PtLaSi (I4<sub>1</sub>md), -1% biaxial strain in the (001) plane by PET-OMat-S (machine-learned potential) → lowest optical phonon at the zone centre (negative if imaginary) 65.11 cm⁻¹
Zn<sub>4</sub>Pt<sub>3</sub>Pd (P4/mmm) by N12 → lowest optical phonon at the zone centre (negative if imaginary) 65.29 cm⁻¹
cubic InN, -4.5% biaxial strain in the (110) plane by SevenNet-l3i5 (machine-learned potential) → lowest optical phonon at the zone centre (negative if imaginary) 443.2 cm⁻¹
Hg3SSeTe (Cm), on the lattice of Cd3SSeTe by SevenNet-0 (machine-learned potential) → lowest optical phonon at the zone centre (negative if imaginary) 16.82 cm⁻¹
ordered Mg<sub>0.5</sub>Zn<sub>0.5</sub>O (R3m) by DFT-PBEsol → lowest optical phonon at the zone centre (negative if imaginary) 117.1 cm⁻¹, mean lattice thermal conductivity at 300 K 41.14 W/(m K), lattice thermal conductivity across the c axis at 300 K 46.76 W/(m K), lattice thermal conductivity along the c axis at 300 K 29.91 W/(m K), mean lattice thermal conductivity at 300 K with a single isotope of each element 44.83 W/(m K)
trigonal BaSi<sub>2</sub> (P-3m1), +1.8% shear strain between [0001] and [1-100] by PET-MAD-S 1.6 (machine-learned potential) → lowest optical phonon at the zone centre (negative if imaginary) 128.1 cm⁻¹
SnTiS<sub>3</sub>Te (P3m1) by r2SCAN+D3(BJ) → lowest optical phonon at the zone centre (negative if imaginary) 22.31 cm⁻¹
In<sub>2</sub>O<sub>3</sub> (C2/m), +1.5% uniaxial strain along [100] by DFT-PBEsol → lowest optical phonon at the zone centre (negative if imaginary) 66.22 cm⁻¹
Cu2Co2PtNi (P4/mmm) by DFT-PBEsol → lowest optical phonon at the zone centre (negative if imaginary) 88.91 cm⁻¹
Al<sub>2</sub>Si (P4/nmm) by DFT-PBEsol → lowest optical phonon at the zone centre (negative if imaginary) 86.96 cm⁻¹
La2CaNi2 (Cmmm) by DFT (r2SCAN) → lowest optical phonon at the zone centre (negative if imaginary) 52.71 cm⁻¹, electron-phonon coupling constant λ 0.742, electrons' mean free path at 300 K 2.809 nm
IrRuZrSc (F-43m) by DFT (r2SCAN) → lowest optical phonon at the zone centre (negative if imaginary) 163.6 cm⁻¹